* VNb₃TiTe₂Se₆ (space group P6₃/mmc): PBEsol mass density 6.91 g cm⁻³, electronic density of states at the Fermi level N(EF) 0.30 per eV per atom
* Nb₂Sr₃CS₄ (space group Pm): r²SCAN mass density 4.34 g cm⁻³, E_hull (compound itself excluded from the hull) 118 meV per atom, atomization energy per atom 5.51 eV atom⁻¹, electronic density of states at the Fermi level N(EF) 0.19 per eV per atom